First-principles data

Task: estimate the optB88-vdW//rev-vdW-DF2 result for the reaction Al(acac)(CH3)2* → Al(CH3)2* + acac* on Mo(110) (acac: acetylacetonate) (remark: the same calculation in rev-vdW-DF2 missed its lab check).
Answer: Ea from the adsorbed reactant 0.40 eV and transition-state energy relative to the gas-phase reactant -2.47 eV

Task: estimate the optB88-vdW//rev-vdW-DF2 result for the H-transfer step from adsorbed COOH to the Rh(211) surface, COOH* → CO2* + H* (remark: the same calculation in rev-vdW-DF2 missed its lab check).
Answer: Ea from the adsorbed reactant 0.90 eV